When SiH3CH3* → CH3* + SiH3* on the Si-terminated HfSi(210) surface (b < c < a) is calculated with rev-vdW-DF2, the dTS(C-Si), breaking bond is 2.12 Å, the magnitude of the imaginary frequency at the transition state in the rigid-slab approximation is 144 cm-1, the net QTAIM charge on the adsorbate in the transition state is -0.67 e and the ZPE difference between transition state and initial state is -0.06 eV.

When the surface reaction SiICH2CHCH2_ads → CH2CHCH2_ads + SiI_ads at the Co/Si-terminated (110) surface of CoSi2 is calculated with rev-vdW-DF2, the dTS(C-Si), breaking bond is 1.98 Å, the magnitude of the imaginary frequency at the transition state in the rigid-slab approximation is 15 cm-1, the net QTAIM charge on the adsorbate in the transition state is -0.70 e and the ZPE difference between transition state and initial state is -0.05 eV.